DFT results

When polar orthorhombic (Pca21) HfO2 with Tm on 6.25% of the cation sites and compensating vacancies on 1.56% of the O sites (stress-free, one quasi-random Hf30Tm2O63 cell, uniform polarization reversal with the polar and spacer layers swapping roles) is calculated with HSE06 on r2SCAN+rVV10 geometries (remark: not checked against measurements; may be too low, as this method's own top may lie elsewhere; another path to the same state is lower), the polarization reversal barrier is 54.6 meV per formula unit.

When the band of the bend of SiH bonded to three Mo (the lower in wavenumber of 2 such; one mode per cell) at the reacting site before the step Cl* + SiH3* → SiH3Cl (earlier: SiH3Cl dissociates at its bond to Cl) on bare Mo(110) surface (lateral cell size 1.1 nm²) is calculated with rev-vdW-DF2 (remark: not checked against measurements), the integrated IR absorption intensity per cell, polarised along the surface normal is 2.9 km/mol.

We ran HISS on copper at the boron position in cubic BAs in #216 (μ_tot(q = -1) = 1 μB, μ_tot(q = -2) = 0 μB) (remark: such values missed their lab check) and found that its vertical optical emission energy, conduction band to defect, charge -1 before capture is 0.90 eV, its vertical excitation energy from the defect level to the CBM, initial charge state -2 is 1.16 eV, its E_em for hole capture at q = -2 (vertical, if radiative) is 0.99 eV and its vertical hole photoionization energy of the defect in charge state -1 is 1.24 eV.

We ran HSE06 hybrid DFT on Pd_Zn in Zn4SeS3 in P-43m, cubic (atomically ordered alloy) (remark: a charge may not be stable) and found that its lower limit of the stable charge states is -2 e.

We ran DD-r2SCAN on the Zn_Al–H_i complex in corundum (Al2O3) (total spin moment of 1 μB in the +1 charge state and 0 μB in the 0 charge state) (remark: such values missed their lab check) and found that its Franck–Condon shift d_FC in charge state +1, from the geometry of charge state 0 is 1.34 eV, its mean number of phonons emitted (Huang–Rhys factor) on relaxing in charge state +1 from the charge 0 geometry is 28, its energy of the effective phonon mode at charge +1, 1D configuration coordinate for the +1/0 transition is 39 meV, its Franck–Condon shift d_FC in charge state 0, from the geometry of charge state +1 is 1.71 eV, its mean number of phonons emitted (Huang–Rhys factor) on relaxing in charge state 0 from the charge +1 geometry is 33 and its energy of the effective phonon mode at charge 0, 1D configuration coordinate for the +1/0 transition is 44 meV.

When N migration along the hcp Ru (10-13)[1-210] symmetric tilt GB is calculated with r2SCAN meta-GGA (remark: this method missed its lab check), the activation energy Q for diffusion parallel to [1-210], incl. any defect formation is 1.35 eV, the activation energy Q for diffusion parallel to [30-3-2], incl. any defect formation is 2.21 eV, the activation energy difference relative to bulk diffusion, along the easiest direction is 0.35 eV and the segregation-corrected activation energy difference, Q_gb + E_seg − Q_bulk (easiest direction) is -1.00 eV.

When a C atom (in C12H9Co2O6; bonded to 3 H and C; one of 3 alike) of reacted dicobalt hexacarbonyl tert-butylacetylene (split into C12H9Co2O6 (on Pt) and H (on Pt)) on pristine Pt(111) (surface coverage 0.94 nm⁻²) is calculated with r2SCAN ΔSCF on r2SCAN+rVV10 geometries (remark: not checked against measurements; other products may be lower; a charge-transfer final state, so the main line may lie higher), the core-level C 1s binding-energy shift (relative to C bonded to 3 H and C in gaseous CCTBA, after adding the adsorbate-free surface's work function) is -1.02 eV and the final-state (screening) part of the C 1s shift (relative to C bonded to 3 H and C in gaseous CCTBA, after adding the adsorbate-free surface's work function) is -1.55 eV.

When the vapor-phase oxidative addition (OA) step CoH(PF3)3 + SiH2Cl2 → CoH(SiH2Cl)Cl(PF3)3 is calculated with r2SCAN-D4//ωB97X-D3(BJ) (remark: the same calculation in ωB97M-V missed its lab check on activation energies), the Δ‡H at 298 K (singlet PES, referenced to separated reactants) is -27.6 kJ/mol.

When interstitial Rh in amorphous Zr2Al2O7 (q = +1, midgap Fermi level, mean over the most stable site in each supercell) is calculated with r2SCAN meta-GGA (remark: not checked against measurements; a learned potential made the glass), the heat of solution relative to bulk Rh is 2.05 eV and the E_sol (ref. free Rh atom) is -3.36 eV.

When Sn(CH3)F3 + HF → SnF4 + CH4 (gas-phase protonolysis) is calculated with transition-state theory with Eckart tunneling on ωB97M-V//ωB97X-D3(BJ) (remark: this method missed its lab check on rates), the log10 of the per-collision reaction probability at 100 °C in the high-pressure limit is -20.8, the log10 of the per-collision reaction probability at 200 °C in the high-pressure limit is -17.4, the log10 of the per-collision reaction probability at 300 °C in the high-pressure limit is -15.1 and the log10 of the per-collision reaction probability at 400 °C in the high-pressure limit is -13.4.

When the electron-impact appearance of py⁺ from gaseous SbCl3(py), with neutral SbCl3 and 2 e⁻ as co-products (py: pyridine) is calculated with B2GP-PLYP-D3(BJ)//ωB97X-D3(BJ) (remark: not checked against measurements), the thermochemical threshold at 0 K is 9.69 eV.

When the aqueous-phase germanium–silicon bond oxidation of GeH(SiH3)(OH)-SiH3 (a model cluster for SiGe) with H2O2 as the oxidant and F⁻ present (3 more explicit waters, c(etchant) = 1 mol/L, etchant preassembled, oxidation in multiple steps) is calculated with r2SCAN-D4/SMD//B3LYP-D4 (remark: this method missed its lab check), the free energy of the product complex with respect to the isolated reactants at 25 °C is -422.9 kJ/mol.

When C_O point defect close to the interface of amorphous SiO2 on amorphous InGaZnO4 (1.2 Å into the a-SiO2 from interface 1) is calculated with HISS (remark: one site in one model; a metastable level in HSE06; the same calculation in HSE06 missed its lab check), the +1/0 trap level above the valence band edge of amorphous InGaZnO4 is 2.40 eV and the 0/-1 trap level above the valence band edge of amorphous InGaZnO4 is 3.49 eV.

When an O atom (bonded to 1 In and 2 Ga at 1.88 to 2.11 Å) in indium gallium oxide (amorphous, 1 In per 2 Ga) (pristine, quenched model 7) is calculated with LAK on r2SCAN geometries (remark: such values missed their lab check; a learned potential made the glass), the ¹⁷O QCC (C_Q) is 4.71 MHz.

We ran r2SCAN ΔSCF on r2SCAN+rVV10 geometries on a C atom (in a molecule with no bond to the surface; bonded to 2 H, C and As; one of 3 alike) of intact adsorbed AsEt3 on α-cristobalite SiO2(101) slab with single (Q3) silanols at a coverage of 4.9 nm⁻² (surface coverage 0.61 nm⁻²) (remark: not checked against measurements) and found that its core-level C 1s binding-energy shift (relative to C bonded to 2 H, C and As in gaseous AsEt3) is 0.02 eV, its initial-state part of the C 1s shift (relative to C bonded to 2 H, C and As in gaseous AsEt3) is 0.58 eV and its final-state (screening) part of the C 1s shift (relative to C bonded to 2 H, C and As in gaseous AsEt3) is -0.56 eV.

When an O vacancy near the SiO2/polar-GaN interfaces (2.5 Å inside the a-SiO2 layer, measured from interface 1 with the Ga-face (0001) of GaN) is calculated with r2SCAN meta-GGA (remark: one site in one model; a metastable level in HSE06; the same calculation in HSE06 missed its lab check), the Fermi level position above the GaN VBM where the stable charge state changes between +1 and 0 is 0.35 eV.

We ran HISS on the Ti_Si–V_N complex in β-Si3N4 in P63/m, hexagonal (N sublattice position coordinated by 3 Si atoms, mean separation 1.74 Å, total spin magnetization 0 μB (charge state -1), 1 μB (charge state -2), metastable state of the -1 defect) (remark: this method missed its lab check) and found that its (-1/-2) charge transition level above the VBM is 4.12 eV and its (-1/-2) charge transition level below the CBM is 2.51 eV.

When the band of the skeletal bend at CH bonded to two C and Ir (mixed with the C-C stretch of CH3 bonded to C; the lower in wavenumber of 2 such; one mode per cell) at the reacting site after the step Pt(MeCp)Me3 → Pt(MeCp)Me2* + Me* on bare Ir(111) surface (lateral cell size 1.0 nm²) is calculated with rev-vdW-DF2 (remark: such values missed their lab check in r2SCAN+rVV10; other bonds also changed, which the equation doesn't show; the product may have lower forms), the harmonic wavenumber is 606 1/cm.

We ran optB88-vdW//rev-vdW-DF2 on the reaction Co(iPr-dad)* → Co* + iPr-dad* on Co/Si-terminated CoSi2(110) (iPr-dad: 1,4-diisopropyl-1,4-diazabutadiene) (remark: the same calculation in rev-vdW-DF2 missed its lab check; no saddle was found on the path) and found that its E_max(proposed path) − E(adsorbed reactant) is 0.47 eV.

When the gas-phase reaction TaMe5 + HF → TaMe4F + CH4 is calculated with transition-state theory on r2SCAN-D4//PBE0-D3(BJ) (remark: not checked against measurements; the reactants first form a complex; the barrier from the reactants' complex may be much higher), the decadic logarithm of the rate per molecule (s⁻¹) at T = 200 °C with 100 Pa of the co-reactant is 4.1, the decadic logarithm of the rate per molecule (s⁻¹) at T = 300 °C with 100 Pa of the co-reactant is 3.8 and the decadic logarithm of the rate per molecule (s⁻¹) at T = 400 °C with 100 Pa of the co-reactant is 3.6.

We ran r2SCAN meta-GGA on tetragonal MoSi2(110) ∥ 3C-SiC(111) (Si-terminated) coincidence interface with Al on an Mo site (1 solute per 0.71 nm², 4:9 surface unit cell match, twist angle 0.1°, SiC strain -2% and -2.3%) (remark: this method missed its lab check; an idealized interface, with no sites tried inside the SiC; includes a transfer of charge that parted faces wouldn't have) and found that its change in ideal work of separation per segregant atom, Rice-Wang thermodynamic model, segregant on the SiC fracture surface (negative if embrittling) is -1.03 eV and its segregation-induced change in W_sep per unit area (solute staying on the SiC fracture surface) is -0.23 J m⁻².

We ran r2SCAN+rVV10 on WF6 on (2×2)-reconstructed GaAs(100) with one H per surface As dimer (non-dissociative adsorption, θ = 0.78 nm⁻²) and found that its distortion energy of the surface on adsorption is 0.25 eV, its adsorbate deformation energy is 1.17 eV, its adsorbate-surface interaction energy E_int at the adsorbed geometry is -1.82 eV and its dispersion component of the adsorption energy from the nonlocal correlation functional is -0.34 eV.

We ran r2SCAN+rVV10 on a shorted capacitor of wurtzite Ga0.67Sc0.33N (0001) between Hf-ended HfN(111) electrodes (8 cation planes thick, ordered alloy with zigzag chains of the rarer cation, rock-salt HfN strained to fit the film, single domain) (remark: not checked against measurements; an interface reacted) and found that its out-of-plane polarization P_z of the film's central structure, evaluated at zero field with the nonpolar layered hexagonal phase as the reference is 116.6 μC/cm² and its out-of-plane strain at the film centre with respect to bulk constrained to the same in-plane lattice is 0.4 %.

When vacancy-assisted tin migration in V2N in P-31m, trigonal (substituting for V, as a complex with a vacant V site) is calculated with r2SCAN meta-GGA, the Bader charge of Sn in the lowest-energy configuration is -0.42 e, the local magnetic moment on Sn in the most stable configuration is 0 μB, the ground-state relaxation volume is 7.0 Å³, the shortest Sn-V distance in the lowest-energy state is 2.52 angstrom and the shortest Sn-N distance in the lowest-energy state is 2.81 angstrom.

We ran HSE06-D3(BJ)//r2SCAN+rVV10 on the reaction O-InEt2* + H2O → O-InEt(OH)* + C2H6 (co-reactant's ligand exchange; following O-H* + InEt3 → O-InEt2* + C2H6; the grafted In is bonded to two O of the surface) on amorphous InGaZnO4 with 6.9 OH per nm² (1.16 nm² cell) (remark: not checked against measurements; one patch of a glass that a learned potential made) and found that its E(pre-reaction complex) − E(surface) − E(gas-phase reactant) is -0.80 eV and its ΔE_rxn (separated reactants → separated products, best site found) is -0.98 eV.

When the addition reaction MoO2(acac)2 + HCHO → Mo(HCOO)(acac)2(OH) in the gas phase (acac: acetylacetonate) is calculated with PW6B95-D3(BJ)//ωB97X-D3(BJ) (remark: not checked against measurements), the enthalpy of the transition state at 298 K relative to the separated reactants for step 1 of 2 on the triplet pathway is 213.5 kJ/mol.

When CH3CNCH3 on the (101) face of Al/Cu-terminated θ-CuAl2 is calculated with RPBE//rev-vdW-DF2 (remark: the same calculation in rev-vdW-DF2 missed its lab check), the ΔE_f (vs. CH4(g), NH3(g), H2(g)) is 3.75 eV.

When the reaction 5 MoH2Cp2(g) + 3 SiHCl3(g) + 3 H2(g) → Mo5Si3(s) + 10 CpH(g) + 9 HCl(g) is calculated with ωB97M(2) with measured sublimation enthalpies and rev-vdW-DF2's formation energy of the solid (remark: the same calculation in ωB97M-V missed its lab check), the enthalpy change of the reaction at 298 K is 4.93 eV.

We ran HSE06 hybrid DFT on the La_Hf–W_Hf complex in monoclinic HfO2 in P21/c, monoclinic (charge-state-specific ground-state geometry) (remark: not checked against measurements) and found that its trace of the relaxation volume tensor for q = -1, E_F at the VBM is 11.9 Å³ and its Ω_rel for q = -1 with E_F at the conduction-band minimum is 11.8 Å³.

When gas-phase protolytic ligand exchange between ReCl5 and CH3CH(CH3)OH forming Re(CH3CH(CH3)O)Cl4 and HCl is calculated with transition-state theory with Eckart tunneling on PW6B95-D3(BJ)//ωB97X-D3(BJ) (remark: the same calculation in ωB97M-V missed its lab check on rates; strong spin-orbit coupling is left out), the log₁₀ of the rate coefficient in cm³ molecule⁻¹ s⁻¹ at 100 °C in the high-pressure limit is -15.3, the log₁₀ of the rate coefficient in cm³ molecule⁻¹ s⁻¹ at 200 °C in the high-pressure limit is -15.3, the log₁₀ of the rate coefficient in cm³ molecule⁻¹ s⁻¹ at 300 °C in the high-pressure limit is -15.3 and the log₁₀ of the rate coefficient in cm³ molecule⁻¹ s⁻¹ at 400 °C in the high-pressure limit is -15.2.

We ran r2SCAN meta-GGA on V_O + 2 H near the a-La2O3/a-SiO2 interface (1.8 Å into the a-La2O3 from interface 1) (remark: one site in one model; a lower electronic state wasn't relaxed; not checked against measurements) and found that its total detachment energy of 2 H to free atoms at unchanged charge state 0 is 7.12 eV and its binding energy of 2 H relative to free atoms (positive = bound), with the Fermi level at the conduction band minimum of amorphous La2O3 is 7.34 eV.

When the oxidation of the Si–Ge bond in the SiGe cluster model Si(GeH3)(OH)2-GeH3 by HO2⁻ in water (microsolvated by 6 additional H2O, c(etchant) = 1 mol/L, oxidation in multiple steps) is calculated with LC-ωPBE-D3(BJ)/SMD//B3LYP-D4 (remark: this method missed its lab check), the ΔG_RC relative to isolated reactants (T = 25 °C) is -15.3 kJ/mol, the activation free energy from the separated reactants to the first transition state (Si–O bond formation) at 25 °C is 30.9 kJ/mol, the Gibbs free energy change for forming the intermediate adduct from the separated reactants at 25 °C is 9.7 kJ/mol, the ΔG(TS2) vs. separated reactants (Ge–O forming, Si–Ge and O–O breaking, H transfer, 25 °C) is 47.5 kJ/mol and the free energy of the product complex with respect to the isolated reactants at 25 °C is -466.5 kJ/mol.